Calculated properties

With PBEsol, we obtain for TaAl3 [I4/mmm, No. 139] (D0₂₂ lattice strained normal to the (100) plane, in-plane lattice parameters held fixed) a true stress σ at a tensile strain of 1.2% of 3.03 GPa, a true stress σ at a tensile strain of 3% of 7.28 GPa, a true stress σ at a tensile strain of 6% of 13.5 GPa, a true stress σ at a tensile strain of 9% of 18.6 GPa, a true stress σ at a tensile strain of 12% of 22.7 GPa and a true stress σ at a tensile strain of 15% of 25.8 GPa.
With r2SCAN, we obtain for an ordered alloy formed by replacing 1 out of every 16 W atoms with Bi in W [Im-3m, No. 229] (neutral W15Bi supercell, space group Pm-3m, uniaxial tension along [100], transverse stresses relaxed) a true stress σ at a tensile strain of 15% of 23.2 GPa, a true stress σ at a tensile strain of 17.5% of 23.0 GPa and a true stress σ at a tensile strain of 20% of 20.4 GPa.
Calculations on SiC [F-43m] (under a constant hydrostatic tension of 2 GPa, in tension along [100], other stresses relaxed, stress and strain counted from the hydrostatic state) with RPBE yield a true stress σ at a tensile strain of 15% of 50.0 GPa, a true stress σ at a tensile strain of 17.5% of 57.5 GPa, a true stress σ at a tensile strain of 20% of 64.2 GPa, a true stress σ at a tensile strain of 22.5% of 70.1 GPa, a true stress σ at a tensile strain of 25% of 75.0 GPa and a true stress σ at a tensile strain of 27.5% of 78.8 GPa.
With PBEsol, we obtain for BP [F-43m] (in tension along [100], other stresses relaxed) a true stress σ at a tensile strain of 15% of 44.4 GPa, a true stress σ at a tensile strain of 17.5% of 50.4 GPa, a true stress σ at a tensile strain of 20% of 55.7 GPa, a true stress σ at a tensile strain of 22.5% of 60.4 GPa, a true stress σ at a tensile strain of 25% of 64.5 GPa and a true stress σ at a tensile strain of 27.5% of 67.3 GPa.
With PBEsol, we obtain for Rh [Fm-3m, No. 225] (under uniaxial strain perpendicular to (110), in-plane lattice parameters fixed) (remark: past the first instability in r2SCAN) a true stress σ at a tensile strain of 30% of 37.9 GPa, a true stress σ at a tensile strain of 33% of 38.1 GPa, a true stress σ at a tensile strain of 36% of 38.3 GPa, a true stress σ at a tensile strain of 39% of 38.6 GPa, a true stress σ at a tensile strain of 42% of 38.8 GPa and a true stress σ at a tensile strain of 45% of 38.9 GPa.
With PBEsol, we obtain for VAl3 [I4/mmm] (D022 structure, in tension along [001], other stresses relaxed) (remark: past the first instability in r2SCAN) a true stress σ at a tensile strain of 17.5% of 28.5 GPa, a true stress σ at a tensile strain of 20% of 29.9 GPa, a true stress σ at a tensile strain of 22.5% of 30.7 GPa, a true stress σ at a tensile strain of 25% of 31.0 GPa, a true stress σ at a tensile strain of 27.5% of 30.9 GPa and a true stress σ at a tensile strain of 30% of 30.4 GPa.
Calculations on BeO [P6_3mc, No. 186] (WZ, [0001] tension, other σij = 0) with PBEsol yield a true stress σ at a tensile strain of 1% of 4.45 GPa, a true stress σ at a tensile strain of 2.5% of 10.8 GPa, a true stress σ at a tensile strain of 5% of 20.5 GPa, a true stress σ at a tensile strain of 7.5% of 28.3 GPa, a true stress σ at a tensile strain of 8.8% of 31.1 GPa and a true stress σ at a tensile strain of 10% of 33.3 GPa.
Calculations on an ordered alloy formed by replacing 1 out of every 16 Ge atoms with Bi in Ge [Fd-3m, No. 227] (neutral Ge15Bi supercell, space group F-43m, uniaxial tension along [111], all other stress components relaxed) with PBEsol yield a true stress σ at a tensile strain of 1% of 0.72 GPa, a true stress σ at a tensile strain of 2.5% of 1.99 GPa, a true stress σ at a tensile strain of 5% of 4.33 GPa, a true stress σ at a tensile strain of 7.5% of 6.38 GPa, a true stress σ at a tensile strain of 10% of 8.23 GPa and a true stress σ at a tensile strain of 12.5% of 9.56 GPa.
Calculations on MoSi2 [P6_222, No. 180] (C40-type structure, tensile axis [10-10], uniaxial stress state) with r2SCAN (remark: treated as a metal, though r2SCAN gives it a small gap) yield a true stress σ at a tensile strain of 13.9% of 25.7 GPa, a true stress σ at a tensile strain of 15% of 25.5 GPa, a true stress σ at a tensile strain of 16.2% of 25.0 GPa and a true stress σ at a tensile strain of 17.5% of 23.4 GPa.
With PBEsol, we obtain for RuSi [Pm-3m] (under a constant hydrostatic pressure of 8 GPa, in tension along [111], other stresses relaxed, stress and strain counted from the hydrostatic state) (remark: past the first instability in r2SCAN) a true stress σ at a tensile strain of 10% of 19.7 GPa, a true stress σ at a tensile strain of 12.5% of 22.2 GPa, a true stress σ at a tensile strain of 15% of 23.8 GPa, a true stress σ at a tensile strain of 17.5% of 24.8 GPa, a true stress σ at a tensile strain of 20% of 25.4 GPa and a true stress σ at a tensile strain of 22.5% of 25.6 GPa.
Calculations on HfB2 [P6/mmm, No. 191] (AlB2-type phase, stretched in the [10-10] direction under uniaxial stress conditions) with RPBE yield a true stress σ at a tensile strain of 1% of 5.26 GPa, a true stress σ at a tensile strain of 2.5% of 12.5 GPa, a true stress σ at a tensile strain of 5% of 22.7 GPa, a true stress σ at a tensile strain of 7.5% of 29.3 GPa, a true stress σ at a tensile strain of 8.8% of 31.2 GPa and a true stress σ at a tensile strain of 10% of 32.5 GPa.
Calculations on an ordered alloy formed by replacing 1 out of every 16 Ru atoms with Te in Ru [P6_3/mmc, No. 194] (neutral Ru15Te supercell, space group P-6m2, uniaxial tension along [0001], all other stress components relaxed) with RPBE yield a true stress σ at a tensile strain of 12.5% of 29.3 GPa and a true stress σ at a tensile strain of 15% of 27.7 GPa.
With RPBE, we obtain for an ordered alloy formed by replacing 1 out of every 16 Cu atoms with Pd in Cu [Fm-3m, No. 225] (neutral Cu15Pd cell of space group Im-3m, uniaxial tension along [110], other stress components relaxed) a true stress σ at a tensile strain of 1% of 1.17 GPa, a true stress σ at a tensile strain of 2.5% of 2.52 GPa, a true stress σ at a tensile strain of 5% of 3.89 GPa, a true stress σ at a tensile strain of 6.2% of 4.25 GPa, a true stress σ at a tensile strain of 7.5% of 4.38 GPa and a true stress σ at a tensile strain of 8.8% of 4.27 GPa.
Calculations on Mo5Si3 [I4/mcm] (W5Si3-type structure, in tension along [110], other stresses relaxed) with r2SCAN (remark: past the first instability in r2SCAN) yield a true stress σ at a tensile strain of 12.5% of 26.6 GPa, a true stress σ at a tensile strain of 15% of 28.0 GPa, a true stress σ at a tensile strain of 17.5% of 28.3 GPa, a true stress σ at a tensile strain of 20% of 28.2 GPa and a true stress σ at a tensile strain of 22.5% of 27.6 GPa.
With RPBE, we obtain for MgAl2O4 [Fd-3m] (spinel structure, in tension along [111], other stresses relaxed) a true stress σ at a tensile strain of 15% of 36.6 GPa, a true stress σ at a tensile strain of 17.5% of 37.3 GPa, a true stress σ at a tensile strain of 20% of 37.0 GPa, a true stress σ at a tensile strain of 22.5% of 36.7 GPa and a true stress σ at a tensile strain of 25% of 36.3 GPa.
With r2SCAN, we obtain for Pt2Si [I4/mmm, No. 139] (under [001] uniaxial tensile stress) (remark: past the first instability in r2SCAN) a true stress σ at a tensile strain of 17.5% of 24.1 GPa, a true stress σ at a tensile strain of 20% of 26.4 GPa, a true stress σ at a tensile strain of 22.5% of 28.5 GPa, a true stress σ at a tensile strain of 25% of 30.7 GPa, a true stress σ at a tensile strain of 27.5% of 32.4 GPa and a true stress σ at a tensile strain of 30% of 33.6 GPa.
With RPBE, we obtain for Si2N2O [Cmc21] (sinoite structure, axes c < b < a, in tension along [100], other stresses relaxed) a true stress σ at a tensile strain of 15% of 39.6 GPa, a true stress σ at a tensile strain of 17.5% of 45.1 GPa, a true stress σ at a tensile strain of 20% of 50.0 GPa, a true stress σ at a tensile strain of 22.5% of 54.2 GPa, a true stress σ at a tensile strain of 25% of 57.8 GPa and a true stress σ at a tensile strain of 27.5% of 60.6 GPa.
With RPBE, we obtain for ScN [Fm-3m] (in tension along [100], other stresses relaxed) a true stress σ at a tensile strain of 1% of 2.88 GPa and a true stress σ at a tensile strain of 2.5% of 6.58 GPa.
Calculations on ZnO [P6_3mc, No. 186] (wurtzite-type, uniaxial deformation normal to (11-20) without Poisson relaxation) with PBEsol (remark: past the first instability in r2SCAN) yield a true stress σ at a tensile strain of 21% of 26.3 GPa, a true stress σ at a tensile strain of 24% of 26.2 GPa and a true stress σ at a tensile strain of 27% of 25.4 GPa.
Calculations on CaO [Fm-3m] (in tension along [111], other stresses relaxed) with r2SCAN yield a true stress σ at a tensile strain of 15% of 30.3 GPa and a true stress σ at a tensile strain of 17.5% of 34.9 GPa.
With RPBE, we obtain for an ordered alloy with Sc on 1 of 8 Ti sites in TiN [Fm-3m] (neutral Ti7ScN8 cell of symmetry Fm-3m, in tension along [100], other stresses relaxed) a true stress σ at a tensile strain of 1% of 4.48 GPa, a true stress σ at a tensile strain of 2.5% of 10.2 GPa, a true stress σ at a tensile strain of 5% of 17.5 GPa, a true stress σ at a tensile strain of 7.5% of 22.7 GPa, a true stress σ at a tensile strain of 10% of 26.0 GPa and a true stress σ at a tensile strain of 12.5% of 27.4 GPa.
With PBEsol, we obtain for Al3Sc [Pm-3m, No. 221] (L12 phase, under P = 4 GPa, tensile loading along [111], remaining stress components relaxed, stress and strain referred to the hydrostatically compressed state) (remark: past the first instability in r2SCAN) a true stress σ at a tensile strain of 17.5% of 19.6 GPa, a true stress σ at a tensile strain of 20% of 20.0 GPa, a true stress σ at a tensile strain of 22.5% of 20.2 GPa, a true stress σ at a tensile strain of 25% of 20.4 GPa, a true stress σ at a tensile strain of 27.5% of 20.6 GPa and a true stress σ at a tensile strain of 30% of 20.6 GPa.
Calculations on WC [P-6m2, No. 187] (WC-type, uniaxial strain perpendicular to (11-20), lateral lattice parameters fixed) with PBEsol yield a true stress σ at a tensile strain of 18% of 71.6 GPa, a true stress σ at a tensile strain of 21% of 75.5 GPa, a true stress σ at a tensile strain of 24% of 77.9 GPa, a true stress σ at a tensile strain of 27% of 78.9 GPa, a true stress σ at a tensile strain of 30% of 78.8 GPa and a true stress σ at a tensile strain of 33% of 77.9 GPa.
Calculations on IrSi [Pnma] (MnP-type structure, axes b < a < c, in tension along [010], other stresses relaxed) with RPBE (remark: past the first instability in r2SCAN) yield a true stress σ at a tensile strain of 17.5% of 13.2 GPa, a true stress σ at a tensile strain of 20% of 16.4 GPa, a true stress σ at a tensile strain of 22.5% of 19.0 GPa, a true stress σ at a tensile strain of 25% of 20.2 GPa, a true stress σ at a tensile strain of 25.8% of 20.3 GPa and a true stress σ at a tensile strain of 27.5% of 20.0 GPa.